Compound  Case  Theory  Remark  log10 of the desorption rate constant in s⁻¹ at 200 °C  log10 of the desorption rate constant in s⁻¹ at 300 °C  log10 of the desorption rate constant in s⁻¹ at 400 °C
SiH3Br adsorbate on a Sc/Si-terminated ScSi(010) slab (bulk axes c < a < b)  -  detailed balance with unit sticking on RPBE//rev-vdW-DF2  the same calculation in rev-vdW-DF2 missed its lab check on binding energies; some starts fell apart, so it may be short-lived  6.2  7.9  9.1
atomic Cl adsorbed on Al/Cu-terminated η2-CuAl(001) (axes b < c < a)  -  detailed balance with unit sticking on optB88-vdW//rev-vdW-DF2  the same calculation in rev-vdW-DF2 missed its lab check on binding energies  -29.3  -21.8  -16.5
Al(CH3)F2 adspecies on the Al termination of NiAl(100)  -  detailed balance with unit sticking on r2SCAN+rVV10//rev-vdW-DF2  the same calculation in rev-vdW-DF2 missed its lab check on binding energies  -13.0  -7.8  -4.1
C2H2 adsorbed on θ-CuAl2(101) (Al/Cu-terminated)  -  detailed balance with unit sticking on optB88-vdW//rev-vdW-DF2  the same calculation in rev-vdW-DF2 missed its lab check on binding energies  -3.9  -0.3  2.3
AlH2(Me-amd) adsorbed on Al-terminated Ni2Al3(10-11)  Me-amd: N,N'-dimethylacetamidinate  detailed balance with unit sticking on rev-vdW-DF2  this method missed its lab check on binding energies  -9.4  -4.1  -0.3